Relaxed structures from a DFT study of these cases:
- an O vacancy with added 2 F near the interface of SiO2 on the polar faces of 4H-SiC (model 3)
- an O vacancy near the interface of SiO2 on the polar faces of 4H-SiC (model 3)

They can include metastable forms and reference structures, such as a clean host or a free molecule. Learned potentials proposed many of the starting structures, and made any amorphous part.

A periodic cell (C91F2H8O61Si119, charge +2), relaxed in r2SCAN:
281
Lattice="11.0972 0 0 -0.4268 11.089 0 -0.2774 0.1456 26.3739" pbc="T T T"
C 4.119 4.509 0.587
C 3.269 7.501 0.573
C 0.03 0.057 0.734
C 8.025 0.796 0.656
C 5.024 1.538 0.679
C 1.96 2.175 0.718
C 10.127 3.016 0.713
C 7.132 3.774 0.659
C 1.154 5.224 0.726
C 6.306 6.718 0.743
C 5.504 9.656 0.662
C 9.293 5.974 0.776
C 0.327 8.18 0.771
C 8.502 8.988 0.797
C 2.414 10.433 0.812
Si 3.717 2.773 1.218
Si 9.753 1.271 1.262
Si 6.734 2.041 1.29
Si 0.709 3.512 1.328
Si 8.837 4.253 1.305
Si 5.844 4.992 1.286
Si 2.863 5.753 1.25
Si 8.018 7.212 1.326
Si 5.005 7.954 1.284
Si 4.192 10.899 1.27
Si -0.115 6.463 1.352
Si 2.017 8.661 1.362
Si 10.214 9.45 1.393
Si 7.164 10.196 1.353
Si 1.595 0.548 1.617
C 3.716 2.768 3.149
C 9.725 1.281 3.188
C 6.722 2.028 3.184
C 0.745 3.501 3.214
C 8.852 4.242 3.202
C 5.854 4.987 3.18
C 2.88 5.739 3.165
C -0.1 6.465 3.236
C 8.012 7.222 3.215
C 5.005 7.948 3.185
C 2.035 8.678 3.246
C 7.162 10.168 3.228
C 4.164 10.897 3.187
C 10.172 9.431 3.27
C 1.608 0.549 3.401
Si 6.295 0.306 3.837
Si 8.43 2.517 3.827
Si 5.432 3.265 3.808
Si 2.456 4.012 3.82
Si 7.569 5.482 3.827
Si 4.579 6.224 3.821
Si 6.716 8.439 3.838
Si 3.341 1.057 3.875
Si 0.3 1.801 3.902
Si 10.556 4.745 3.851
Si 1.605 6.951 3.862
Si 9.717 7.702 3.87
Si 3.74 9.177 3.85
Si 0.758 9.892 3.941
Si 8.87 10.659 3.865
C 6.297 0.298 5.731
C 8.433 2.516 5.726
C 5.437 3.26 5.709
C 2.459 4.005 5.725
C 10.57 4.743 5.745
C 7.574 5.479 5.724
C 4.583 6.221 5.72
C 6.718 8.431 5.734
C 3.736 9.178 5.746
C 3.325 1.05 5.763
C 0.317 1.793 5.78
C 1.609 6.957 5.754
C 9.717 7.699 5.761
C 0.758 9.906 5.812
C 8.866 10.651 5.757
Si 6.72 2.024 6.345
Si 5.863 4.987 6.345
Si 1.61 0.557 6.405
Si 9.71 1.288 6.381
Si 3.739 2.776 6.367
Si 0.757 3.518 6.385
Si 8.861 4.246 6.353
Si 2.887 5.724 6.373
Si -0.095 6.468 6.387
Si 8.005 7.203 6.364
Si 5.012 7.939 6.367
Si 2.041 8.673 6.408
Si 10.141 9.418 6.411
Si 7.153 10.151 6.367
Si 4.169 10.897 6.379
C 6.714 2.023 8.226
C 8.868 4.252 8.235
C 5.856 4.99 8.231
C 8.009 7.207 8.247
C 1.601 0.56 8.298
C 9.712 1.285 8.257
C 3.728 2.778 8.25
C 0.758 3.518 8.274
C 2.877 5.728 8.265
C -0.093 6.478 8.278
C 5.005 7.937 8.256
C 2.032 8.68 8.296
C 10.14 9.424 8.3
C 7.151 10.144 8.254
C 4.157 10.896 8.261
Si 7.153 3.755 8.836
Si 10.987 0.06 8.936
Si 8.004 0.784 8.864
Si 4.999 1.538 8.877
Si 2.037 2.286 8.93
Si 10.147 3.007 8.883
Si 4.15 4.49 8.895
Si 1.179 5.239 8.925
Si 9.297 5.983 8.884
Si 6.305 6.714 8.872
Si 3.305 7.439 8.929
Si 8.44 8.918 8.924
Si 5.44 9.659 8.888
Si 2.455 10.405 8.923
Si 0.329 8.198 8.95
C 7.994 0.775 10.733
C 7.153 3.76 10.695
C 6.31 6.72 10.747
C 10.975 0.071 10.843
C 4.984 1.541 10.759
C 2.036 2.296 10.839
C 10.145 2.999 10.762
C 4.136 4.494 10.787
C 1.17 5.243 10.828
C 9.311 5.99 10.765
C 3.291 7.436 10.836
C 8.447 8.91 10.833
C 5.433 9.655 10.77
C 2.447 10.414 10.815
C 0.33 8.216 10.864
Si 6.71 2.032 11.292
Si 8.866 4.257 11.318
Si 5.864 4.994 11.318
Si 9.654 1.302 11.437
Si 0.731 3.523 11.449
Si 8.012 7.167 11.448
Si 5.013 7.927 11.405
Si 7.142 10.147 11.396
Si 4.161 10.9 11.408
Si 1.596 0.568 11.454
Si 3.751 2.789 11.491
Si 2.865 5.71 11.502
Si -0.097 6.489 11.476
Si 2.042 8.706 11.504
Si 10.137 9.444 11.525
C 6.71 2.007 13.097
C 8.898 4.261 13.132
C 5.852 4.994 13.129
C 1.597 0.597 13.335
C 0.703 3.521 13.35
C 5.025 7.89 13.272
C 7.135 10.12 13.263
C 4.184 10.892 13.287
C 9.605 1.31 13.353
C -0.07 6.497 13.382
C 8.023 7.116 13.369
C 2.078 8.732 13.426
C 3.787 2.789 13.466
C 2.862 5.684 13.46
C 10.146 9.468 13.473
Si 6.316 0.345 13.79
Si 3.351 1.033 13.946
Si 0.231 1.793 13.852
Si 8.268 2.672 13.874
Si 5.641 3.312 13.91
Si 10.494 4.779 13.91
Si 7.527 5.276 13.901
Si 4.633 6.152 13.89
Si 6.734 8.366 13.858
Si 1.637 7.013 14.049
Si 9.707 7.695 14.032
Si 3.851 9.171 13.988
Si 8.768 10.67 14.01
Si 2.391 3.924 14.105
Si 0.794 9.993 14.075
C 7.155 3.744 15.121
O 6.452 0.576 15.396
F 0.038 1.755 15.434
O 10.131 4.887 15.508
O 4.901 5.957 15.487
H 9.695 7.674 15.511
O 6.715 8.285 15.477
O 3.401 0.84 15.56
O 4.232 9.146 15.611
O 8.457 10.696 15.636
O 2.111 3.657 15.728
O 1.719 7.244 15.671
O 0.984 10.232 15.707
H 7.164 3.738 16.206
Si 5.563 8.767 16.517
Si 7.115 11.129 16.472
Si 2.348 0.167 16.597
Si 1.473 2.998 17.119
Si 10.478 4.884 17.09
Si 4.734 6.075 17.092
Si 1.84 6.787 17.226
O 1.584 1.407 17.282
O 6.303 9.98 17.293
O -0.076 3.401 17.416
O 3.189 5.968 17.446
O 7.927 1.23 17.465
O 0.616 5.816 17.463
O 5.262 7.55 17.527
O 5.495 4.871 17.822
O 2.684 10.538 17.81
O 9.315 5.528 18.014
F 2.325 3.594 18.301
O 1.781 7.877 18.407
Si 7.628 1.702 18.964
O 7.1 3.227 18.985
Si 5.764 4.109 19.224
Si 9.615 6.283 19.447
O 10.495 7.661 19.429
Si 2.575 10.545 19.429
O 6.543 0.729 19.692
O 4.568 3.134 19.675
Si 0.891 8.238 19.725
O 9.02 1.624 19.787
O 3.838 9.633 19.906
O 1.156 9.843 19.86
O 8.173 6.696 20.017
O 3.07 0.955 20.052
O 10.409 5.173 20.342
O 6.003 5.218 20.369
O 5.861 7.866 20.501
Si 3.872 2.171 20.776
Si 6.772 6.569 20.796
Si 4.778 8.947 21.029
O 1.349 7.619 21.164
Si 6.293 0.604 21.303
Si 9.064 1.705 21.392
O 5.019 1.5 21.712
O 5.615 10.152 21.738
O 2.947 3.057 21.758
Si 10.362 4.505 21.81
O 9.419 3.198 21.852
O 10.144 0.672 22.003
O 7.621 1.235 21.994
O 3.805 8.161 22.05
O 2.817 5.713 22.093
Si 2.47 7.286 22.28
O 0.706 4.156 22.427
O 7.114 6.428 22.382
Si 2.307 4.264 22.602
O 9.659 5.583 22.773
O 8.73 9.641 23.247
Si 8.27 6.015 23.419
Si 9.498 11.057 23.425
O 2.013 7.6 23.853
O -0.128 10.999 24.108
O 2.701 4.203 24.201
O 8.676 7.284 24.326
Si 8.056 8.742 24.409
O 9.049 0.829 24.474
O 7.781 4.926 24.49
O 6.449 8.621 24.527
O 5.281 4.137 24.598
O 7.155 2.441 24.655
O 3.949 9.133 24.685
O 5.962 11.114 24.655
O 4.093 6.421 24.758
Si 3.17 7.741 25.021
Si 3.917 4.834 25.079
Si 7.599 0.999 25.166
Si 6.766 3.892 25.168
Si 5.383 9.686 25.169
Si 0.798 0.39 25.546
O 1.38 1.963 25.706
O 8.54 9.446 25.784
O 1.762 10.597 25.789
H 4.756 1.664 25.954
H 9.882 3.186 25.988
H 0.824 5.36 26
H 6.049 6.864 26.022
H 0.045 8.335 26.046
H 9.046 6.138 26.06

A periodic cell (C91F2H8O61Si119), relaxed in r2SCAN:
281
Lattice="11.0972 0 0 -0.4268 11.089 0 -0.2774 0.1456 26.3739" pbc="T T T"
C 4.121 4.498 0.593
C 3.271 7.487 0.579
C 0.036 0.054 0.74
C 8.03 0.79 0.662
C 5.027 1.527 0.688
C 1.957 2.185 0.743
C 10.127 3.013 0.719
C 7.134 3.767 0.665
C 1.152 5.222 0.734
C 6.31 6.711 0.75
C 5.507 9.647 0.667
C 9.295 5.968 0.784
C 0.33 8.175 0.782
C 8.508 8.985 0.812
C 2.413 10.412 0.833
Si 3.714 2.754 1.224
Si 9.77 1.264 1.265
Si 6.736 2.03 1.298
Si 0.724 3.499 1.326
Si 8.847 4.244 1.312
Si 5.848 4.983 1.293
Si 2.863 5.741 1.254
Si 8.027 7.205 1.334
Si 5.009 7.943 1.29
Si 4.187 10.886 1.272
Si -0.107 6.457 1.358
Si 2.026 8.659 1.365
Si 10.227 9.447 1.398
Si 7.172 10.186 1.36
Si 1.623 0.545 1.611
C 9.727 1.276 3.192
C 6.725 2.022 3.189
C 3.72 2.761 3.155
C 0.745 3.499 3.22
C 8.852 4.237 3.207
C 5.856 4.981 3.185
C 2.882 5.731 3.169
C -0.099 6.459 3.243
C 8.014 7.217 3.221
C 5.007 7.941 3.189
C 7.163 10.164 3.232
C 4.167 10.889 3.19
C 2.037 8.666 3.253
C 10.175 9.426 3.276
C 1.612 0.544 3.402
Si 6.299 0.299 3.839
Si 8.437 2.509 3.828
Si 5.434 3.256 3.81
Si 2.456 4.001 3.819
Si 7.574 5.475 3.828
Si 4.581 6.215 3.822
Si 6.721 8.432 3.84
Si 3.342 1.049 3.877
Si 0.309 1.793 3.898
Si 10.563 4.736 3.852
Si 1.609 6.944 3.863
Si 9.724 7.696 3.871
Si 3.741 9.169 3.852
Si 0.766 9.886 3.938
Si 8.877 10.653 3.865
C 6.299 0.294 5.734
C 8.434 2.511 5.729
C 5.44 3.255 5.713
C 2.46 3.999 5.726
C 10.571 4.738 5.748
C 7.576 5.474 5.727
C 4.584 6.216 5.722
C 6.72 8.427 5.735
C 3.738 9.173 5.75
C 3.328 1.045 5.766
C 0.319 1.787 5.78
C 1.61 6.95 5.758
C 9.718 7.693 5.764
C 0.76 9.9 5.812
C 8.867 10.647 5.758
Si 6.721 2.021 6.345
Si 5.863 4.983 6.344
Si 1.609 0.553 6.401
Si 9.711 1.284 6.379
Si 3.739 2.773 6.365
Si 0.756 3.513 6.381
Si 8.862 4.242 6.352
Si 2.885 5.72 6.372
Si -0.096 6.463 6.385
Si 8.006 7.199 6.362
Si 5.012 7.935 6.366
Si 2.04 8.668 6.405
Si 10.142 9.414 6.407
Si 7.154 10.148 6.365
Si 4.17 10.893 6.378
C 6.718 2.017 8.229
C 8.87 4.245 8.236
C 5.86 4.984 8.232
C 8.011 7.201 8.247
C 1.604 0.554 8.297
C 9.715 1.28 8.257
C 3.731 2.771 8.25
C 0.761 3.512 8.273
C 2.881 5.721 8.266
C -0.09 6.472 8.278
C 5.008 7.932 8.256
C 2.035 8.673 8.296
C 10.143 9.418 8.298
C 7.154 10.139 8.254
C 4.161 10.89 8.262
Si 7.153 3.751 8.833
Si 10.987 0.056 8.928
Si 8.006 0.781 8.859
Si 5.001 1.535 8.872
Si 2.038 2.283 8.922
Si 10.147 3.003 8.876
Si 4.151 4.487 8.889
Si 1.179 5.235 8.917
Si 9.297 5.978 8.878
Si 6.306 6.71 8.866
Si 3.305 7.436 8.922
Si 0.328 8.194 8.942
Si 8.44 8.913 8.916
Si 5.442 9.656 8.883
Si 2.456 10.401 8.916
C 7.999 0.77 10.732
C 7.157 3.753 10.696
C 6.313 6.713 10.745
C 10.979 0.064 10.84
C 4.99 1.534 10.758
C 2.04 2.289 10.836
C 10.149 2.993 10.759
C 4.142 4.487 10.785
C 1.173 5.237 10.824
C 9.314 5.982 10.763
C 3.296 7.43 10.834
C 8.45 8.904 10.829
C 5.438 9.65 10.769
C 2.451 10.406 10.813
C 0.334 8.209 10.862
Si 6.718 2.022 11.284
Si 8.875 4.247 11.308
Si 5.871 4.984 11.309
Si 1.602 0.558 11.442
Si 9.662 1.293 11.424
Si 0.737 3.513 11.434
Si 8.019 7.158 11.435
Si 5.02 7.918 11.393
Si 7.15 10.139 11.385
Si 4.168 10.891 11.397
Si 3.757 2.779 11.476
Si 2.871 5.7 11.487
Si -0.092 6.479 11.462
Si 2.048 8.695 11.491
Si 10.144 9.435 11.51
C 6.712 2.002 13.094
C 8.9 4.258 13.128
C 5.854 4.989 13.125
C 1.601 0.59 13.331
C 0.707 3.516 13.342
C 5.028 7.887 13.268
C 7.137 10.117 13.258
C 4.187 10.887 13.283
C 9.61 1.306 13.351
C -0.067 6.491 13.376
C 8.024 7.114 13.362
C 2.08 8.724 13.423
C 3.789 2.783 13.462
C 2.865 5.679 13.455
C 10.148 9.461 13.469
Si 6.321 0.339 13.776
Si 0.238 1.786 13.837
Si 6.741 8.361 13.843
Si 3.357 1.026 13.931
Si 8.278 2.661 13.859
Si 5.646 3.305 13.896
Si 10.501 4.77 13.892
Si 7.534 5.27 13.883
Si 4.638 6.146 13.873
Si 1.64 7.002 14.033
Si 9.711 7.686 14.014
Si 3.854 9.163 13.972
Si 8.775 10.664 13.995
Si 2.397 3.916 14.085
Si 0.798 9.984 14.058
C 7.163 3.734 15.111
O 6.449 0.565 15.391
F 0.054 1.759 15.426
O 10.153 4.88 15.503
O 4.896 5.955 15.48
H 9.7 7.665 15.496
O 6.72 8.281 15.468
O 3.403 0.838 15.553
O 4.231 9.138 15.607
O 8.463 10.692 15.63
O 2.115 3.652 15.721
O 1.718 7.225 15.666
O 0.986 10.221 15.701
H 7.172 3.728 16.197
Si 5.566 8.761 16.5
Si 7.117 11.119 16.456
Si 2.351 0.158 16.579
Si 1.479 2.984 17.099
Si 10.491 4.875 17.078
Si 4.738 6.072 17.077
Si 1.845 6.776 17.216
O 1.587 1.393 17.279
O 6.307 9.971 17.286
O -0.066 3.393 17.418
O 7.926 1.215 17.462
O 0.624 5.808 17.48
O 3.197 5.964 17.455
O 5.27 7.545 17.52
O 5.498 4.868 17.815
O 2.688 10.531 17.8
O 9.326 5.516 18.01
F 2.335 3.574 18.286
O 1.786 7.87 18.401
Si 7.628 1.69 18.957
O 7.103 3.217 18.98
Si 5.769 4.104 19.213
Si 9.626 6.271 19.44
O 10.504 7.651 19.43
Si 2.58 10.538 19.416
O 6.537 0.725 19.688
O 4.574 3.129 19.672
Si 0.903 8.227 19.722
O 9.017 1.608 19.786
O 3.844 9.628 19.899
O 1.163 9.835 19.854
O 3.072 0.949 20.041
O 8.182 6.686 20.01
O 10.416 5.163 20.341
O 6.01 5.213 20.359
O 5.873 7.862 20.493
Si 3.87 2.167 20.768
Si 6.781 6.562 20.792
Si 4.785 8.939 21.022
O 1.361 7.613 21.162
Si 6.29 0.601 21.3
Si 9.064 1.691 21.393
O 5.011 1.492 21.706
O 2.942 3.054 21.744
O 5.62 10.147 21.727
O 9.43 3.186 21.841
Si 10.367 4.497 21.812
O 10.134 0.653 22.004
O 7.612 1.242 21.985
O 3.813 8.149 22.036
O 2.819 5.706 22.087
Si 2.478 7.28 22.288
O 0.711 4.154 22.427
O 7.119 6.416 22.374
Si 2.313 4.259 22.61
O 9.654 5.574 22.764
O 8.741 9.633 23.254
Si 8.268 6.004 23.425
Si 9.504 11.053 23.443
O 2.02 7.599 23.85
O -0.124 11.012 24.112
O 2.714 4.191 24.196
O 8.677 7.277 24.317
Si 8.062 8.738 24.42
O 9.035 0.832 24.462
O 7.78 4.907 24.48
O 6.455 8.614 24.521
O 5.287 4.141 24.599
O 7.142 2.43 24.657
O 3.962 9.115 24.678
O 5.965 11.101 24.656
O 4.082 6.411 24.752
Si 3.169 7.735 25.042
Si 3.921 4.826 25.098
Si 7.595 0.992 25.183
Si 6.765 3.881 25.185
Si 5.388 9.674 25.185
Si 0.824 0.391 25.558
O 1.363 1.966 25.696
O 8.542 9.442 25.787
O 1.747 10.547 25.782
H 4.756 1.655 25.963
H 9.883 3.183 25.995
H 0.82 5.361 26.009
H 6.052 6.856 26.029
H 9.053 6.129 26.069
H 0.052 8.332 26.058

A periodic cell (C91F2H8O61Si119), relaxed in r2SCAN:
281
Lattice="11.0972 0 0 -0.4268 11.089 0 -0.2774 0.1456 26.3739" pbc="T T T"
C 4.118 4.505 0.595
C 3.267 7.494 0.581
C 0.033 0.061 0.741
C 8.027 0.797 0.664
C 5.024 1.534 0.69
C 1.953 2.192 0.745
C 10.124 3.02 0.721
C 7.131 3.774 0.667
C 1.148 5.229 0.736
C 5.503 9.654 0.669
C 9.292 5.975 0.786
C 6.307 6.718 0.752
C 0.327 8.181 0.784
C 8.504 8.992 0.814
C 2.41 10.418 0.835
Si 3.71 2.761 1.226
Si 9.766 1.271 1.267
Si 6.733 2.036 1.3
Si 0.721 3.506 1.328
Si 8.843 4.251 1.314
Si 5.844 4.99 1.295
Si 2.86 5.748 1.256
Si 8.024 7.212 1.336
Si 5.006 7.949 1.292
Si 4.184 10.893 1.274
Si -0.11 6.464 1.36
Si 2.023 8.666 1.367
Si 10.224 9.454 1.4
Si 7.168 10.193 1.362
Si 1.619 0.552 1.613
C 9.724 1.283 3.194
C 6.721 2.029 3.191
C 3.717 2.768 3.157
C 0.741 3.506 3.223
C 8.849 4.244 3.209
C 5.853 4.987 3.187
C 2.879 5.737 3.171
C -0.103 6.466 3.245
C 8.011 7.224 3.223
C 5.004 7.948 3.191
C 7.16 10.171 3.235
C 4.163 10.896 3.192
C 2.034 8.673 3.255
C 10.171 9.433 3.278
C 1.609 0.55 3.404
Si 6.295 0.306 3.842
Si 8.434 2.516 3.83
Si 5.431 3.263 3.812
Si 2.453 4.008 3.821
Si 7.571 5.482 3.831
Si 4.578 6.222 3.825
Si 6.717 8.439 3.842
Si 3.339 1.055 3.879
Si 0.306 1.8 3.901
Si 10.56 4.743 3.854
Si 1.605 6.95 3.865
Si 9.721 7.703 3.873
Si 3.738 9.176 3.854
Si 0.762 9.893 3.94
Si 8.874 10.66 3.867
C 6.296 0.301 5.737
C 8.431 2.518 5.731
C 5.437 3.262 5.715
C 2.457 4.006 5.729
C 7.573 5.481 5.729
C 4.581 6.223 5.724
C 6.716 8.434 5.737
C 3.324 1.052 5.768
C 0.316 1.794 5.782
C 10.568 4.745 5.751
C 1.607 6.957 5.76
C 9.715 7.7 5.766
C 3.735 9.18 5.752
C 0.757 9.907 5.814
C 8.864 10.654 5.761
Si 6.718 2.028 6.347
Si 5.86 4.99 6.346
Si 1.606 0.56 6.403
Si 9.708 1.291 6.381
Si 3.736 2.78 6.367
Si 0.753 3.52 6.383
Si 8.859 4.249 6.354
Si 2.882 5.726 6.374
Si -0.099 6.47 6.387
Si 8.003 7.206 6.364
Si 5.009 7.942 6.368
Si 2.037 8.675 6.408
Si 10.139 9.421 6.409
Si 7.151 10.155 6.367
Si 4.167 10.9 6.38
C 6.715 2.024 8.231
C 8.867 4.253 8.238
C 5.857 4.991 8.234
C 8.008 7.208 8.249
C 1.601 0.561 8.299
C 9.712 1.287 8.259
C 3.728 2.778 8.252
C 0.758 3.519 8.275
C 2.878 5.729 8.268
C -0.093 6.479 8.28
C 5.005 7.939 8.259
C 2.032 8.681 8.299
C 10.14 9.425 8.301
C 7.151 10.146 8.256
C 4.158 10.898 8.264
Si 7.15 3.758 8.835
Si 10.984 0.063 8.93
Si 8.003 0.788 8.862
Si 4.998 1.542 8.874
Si 2.035 2.289 8.924
Si 10.144 3.01 8.879
Si 4.148 4.494 8.892
Si 1.176 5.242 8.92
Si 9.294 5.985 8.88
Si 6.303 6.717 8.869
Si 3.302 7.443 8.924
Si 0.325 8.201 8.945
Si 8.437 8.921 8.918
Si 5.439 9.663 8.885
Si 2.453 10.408 8.919
C 7.996 0.777 10.735
C 7.154 3.761 10.698
C 6.31 6.72 10.748
C 10.976 0.071 10.842
C 4.987 1.541 10.761
C 2.037 2.296 10.838
C 10.146 3 10.762
C 4.139 4.495 10.788
C 1.17 5.244 10.827
C 9.311 5.989 10.765
C 3.293 7.437 10.836
C 8.447 8.911 10.832
C 5.435 9.657 10.771
C 2.448 10.413 10.815
C 0.331 8.216 10.864
Si 6.715 2.029 11.287
Si 8.872 4.254 11.311
Si 5.868 4.991 11.312
Si 1.599 0.565 11.444
Si 9.659 1.3 11.426
Si 0.734 3.52 11.437
Si 8.016 7.165 11.437
Si 5.017 7.926 11.396
Si 7.147 10.146 11.388
Si 4.165 10.898 11.399
Si 3.754 2.786 11.479
Si 2.868 5.707 11.489
Si -0.095 6.486 11.465
Si 2.045 8.703 11.493
Si 10.14 9.442 11.512
C 6.709 2.009 13.097
C 8.897 4.265 13.13
C 5.85 4.996 13.127
C 1.598 0.597 13.333
C 0.704 3.523 13.345
C 5.025 7.894 13.27
C 7.134 10.125 13.261
C 4.183 10.894 13.286
C 9.607 1.313 13.353
C -0.071 6.498 13.378
C 8.021 7.121 13.365
C 2.077 8.731 13.426
C 3.785 2.79 13.465
C 2.862 5.686 13.458
C 10.145 9.469 13.471
Si 6.318 0.346 13.778
Si 0.234 1.793 13.839
Si 6.738 8.368 13.846
Si 3.353 1.034 13.934
Si 8.275 2.668 13.862
Si 5.643 3.312 13.899
Si 10.497 4.777 13.895
Si 7.53 5.277 13.886
Si 4.634 6.153 13.875
Si 1.637 7.009 14.036
Si 9.708 7.693 14.017
Si 3.851 9.17 13.975
Si 8.771 10.671 13.997
Si 2.393 3.923 14.088
Si 0.794 9.991 14.06
C 7.16 3.741 15.114
O 6.446 0.572 15.394
F 0.051 1.765 15.429
O 10.149 4.888 15.505
O 4.892 5.963 15.482
H 9.697 7.672 15.499
O 6.717 8.288 15.471
O 3.399 0.845 15.556
O 4.227 9.145 15.609
O 8.46 10.699 15.632
O 2.111 3.659 15.724
O 1.714 7.232 15.669
O 0.983 10.228 15.703
H 7.169 3.736 16.2
Si 5.563 8.768 16.503
Si 7.114 11.126 16.458
Si 2.347 0.165 16.581
Si 1.474 2.991 17.101
Si 10.487 4.883 17.081
Si 4.734 6.08 17.08
Si 1.841 6.783 17.218
O 1.583 1.4 17.281
O 6.303 9.978 17.289
O -0.071 3.4 17.419
O 7.923 1.222 17.465
O 0.62 5.814 17.483
O 3.193 5.971 17.458
O 5.266 7.552 17.522
O 5.494 4.875 17.817
O 2.683 10.538 17.803
O 9.321 5.523 18.012
F 2.329 3.581 18.29
O 1.781 7.877 18.403
Si 7.625 1.697 18.959
O 7.099 3.224 18.982
Si 5.764 4.111 19.215
Si 9.622 6.278 19.443
O 10.499 7.658 19.432
Si 2.576 10.544 19.419
O 6.534 0.731 19.69
O 4.57 3.135 19.672
Si 0.898 8.234 19.724
O 9.014 1.616 19.789
O 3.84 9.635 19.901
O 1.159 9.841 19.857
O 3.068 0.955 20.045
O 8.177 6.692 20.013
O 10.412 5.17 20.343
O 6.005 5.219 20.361
O 5.868 7.868 20.497
Si 3.866 2.174 20.77
Si 6.777 6.568 20.794
Si 4.78 8.946 21.024
O 1.356 7.62 21.164
Si 6.287 0.608 21.302
Si 9.06 1.698 21.396
O 5.007 1.499 21.708
O 2.939 3.062 21.746
O 5.615 10.154 21.729
O 9.425 3.194 21.843
Si 10.363 4.504 21.814
O 10.13 0.661 22.006
O 7.608 1.249 21.988
O 3.808 8.157 22.038
O 2.814 5.713 22.089
Si 2.473 7.287 22.291
O 0.707 4.16 22.429
O 7.114 6.42 22.377
Si 2.309 4.266 22.611
O 9.651 5.581 22.766
O 8.737 9.64 23.255
Si 8.264 6.01 23.427
Si 9.5 11.06 23.444
O 2.016 7.606 23.852
O -0.128 11.019 24.113
O 2.71 4.198 24.198
O 8.673 7.284 24.319
Si 8.057 8.745 24.422
O 9.031 0.839 24.463
O 7.779 4.912 24.482
O 6.451 8.62 24.522
O 5.284 4.149 24.6
O 7.137 2.436 24.659
O 3.958 9.122 24.68
O 5.962 11.108 24.658
O 4.078 6.418 24.753
Si 3.165 7.742 25.044
Si 3.917 4.833 25.099
Si 7.591 0.998 25.184
Si 6.761 3.887 25.187
Si 5.384 9.681 25.187
Si 0.82 0.398 25.559
O 1.359 1.973 25.698
O 8.538 9.449 25.789
O 1.743 10.554 25.784
H 4.753 1.662 25.965
H 9.88 3.189 25.996
H 0.817 5.368 26.011
H 6.048 6.862 26.031
H 9.049 6.135 26.071
H 0.049 8.339 26.06
